Task: estimate the r2SCAN result for the recoil ejection of SiCl from the surface of H/Si(111) (initially one H atop each surface Si) with 0.9 × 10¹⁴ cm⁻² of the H replaced by Cl (outward momentum normal to the surface imparted to the entire SiCl moiety, attached via 3 Si–Si bonds with its Si lying 2.09 Å beneath the topmost atom, 1.15 nm² simulation cell, 0 K) (remark: this method missed its lab check on differences between elements' cohesive energies).
Answer: energy cost of removing a neutral SiCl group with both fragment and surface held rigid 6.30 eV